Computed values

4H-carborundum, Si(C)-C(Si), 4H polytype, charge +1, Cs symmetry, local vibrational mode: the highest of 5 | r²SCAN (remark: may lie within the host's longitudinal optical band) | isotopic shift Δν in the harmonic approximation (³⁰Si relative to ²⁸Si at the Si atom of the defect): -2.7 cm⁻¹
gallium mononitride, N(i)-B(Ga), charge +2, Cs symmetry, local vibrational mode: the 3rd highest of 11 | r²SCAN | ν_harm(¹⁵N) − ν_harm(¹⁴N) for isotopic substitution of the defect N: -4.9 cm⁻¹ | change in harmonic wavenumber when the defect's boron-11 atom is replaced by boron-10: 14.1 cm⁻¹